Calculated properties

When a N interstitial in baddeleyite-type HfO2 (spin-polarized, total moment 0 μB at charge state +3 and 1 μB at charge state +2) is calculated with r²SCAN (remark: a lower electronic state was found; the host also self-traps holes; such barriers missed their lab check, and real ones can be far lower), the classical capture barrier from the configuration-coordinate curves (hole capture at charge +2) is 0.17 eV and the Marcus capture barrier (hole capture at charge +2) is 0.17 eV. When a substitutional Sb impurity at the N site in beta-Si3N4 (N site surrounded by 3 Si atoms averaging 1.74 Å away, m_tot(q = +4) = 0 μB, m_tot(q = +3) = 1 μB) is calculated with DD-r²SCAN (remark: it has rearranged away from the named sites; an unsure charge correction; such barriers missed their lab check, and real ones can be far lower), the classical capture barrier from the configuration-coordinate curves (hole capture at charge +3) is 0.06 eV and the Marcus capture barrier (hole capture at charge +3) is 0.06 eV. When a substitutional N impurity at the O site in beta-Ga2O3 (O site surrounded by 3 Ga atoms averaging 1.91 Å away, m_tot(q = +4) = 1 μB, m_tot(q = +3) = 0 μB) is calculated with DD-r²SCAN (remark: it has rearranged away from the named sites; the same atoms are lower as another defect; one charge is never the lowest (negative U); the spin is unsure; such barriers missed their lab check, and real ones can be far lower), the classical capture barrier from the configuration-coordinate curves (electron capture at charge +4) is 0.81 eV and the Marcus capture barrier (electron capture at charge +4) is 0.50 eV. We ran r²SCAN on an Ag interstitial in alpha-quartz SiO2 (spin-polarized, total moment 0 μB at charge state +1 and 1 μB at charge state 0) (remark: one charge is never the lowest (negative U); one vibration describes it poorly; from an extrapolated curve; such barriers missed their lab check, and real ones can be far lower) and found that its classical capture barrier from the configuration-coordinate curves (electron capture at charge +1) is 0.01 eV, its Marcus capture barrier (electron capture at charge +1) is 0.02 eV and its Marcus capture barrier (hole capture at charge 0) is 1.67 eV. We ran r²SCAN on a substitutional Fe impurity in c-Si (spin-polarized, total moment 3 μB at charge state +1 and 4 μB at charge state 0) (remark: the spin is unsure; the carrier changes its orbital on the way; such barriers missed their lab check, and real ones can be far lower) and found that its classical capture barrier from the configuration-coordinate curves (hole capture at charge 0) is 0.01 eV and its Marcus capture barrier (hole capture at charge 0) is 0.00 eV. When Sb on Al's site in α-Al2O3 (space group R-3c) (net spin 1 μB at charge -3 and 0 μB at charge -4, in a metastable form at charge -4) is calculated with HISS (remark: one charge is never the lowest (negative U); an unsure charge correction; such barriers missed their lab check, and real ones can be far lower), the classical capture barrier from the configuration-coordinate curves (electron capture at charge -3) is 0.11 eV and the Marcus capture barrier (electron capture at charge -3) is 0.10 eV. When a substitutional Cl impurity at the C site in 4H-SiC (hexagonal C site, spin moment 0 μB in charge state +3 and 1 μB in charge state +2, metastable in charge state +3) is calculated with HSE (remark: such barriers missed their lab check, and real ones can be far lower), the classical capture barrier from the configuration-coordinate curves (hole capture at charge +2) is 0.71 eV and the Marcus capture barrier (hole capture at charge +2) is 0.96 eV. When Ir on Ga's site in InGaZnO4 (space group P2/m) (with its cations ordered, net spin 1 μB at charge +3 and 0 μB at charge +2) is calculated with HISS (remark: such barriers missed their lab check, and real ones can be far lower), the classical capture barrier from the configuration-coordinate curves (electron capture at charge +3) is 1.84 eV, the Marcus capture barrier (electron capture at charge +3) is 2.09 eV, the classical capture barrier from the configuration-coordinate curves (hole capture at charge +2) is 0.10 eV and the Marcus capture barrier (hole capture at charge +2) is 0.10 eV.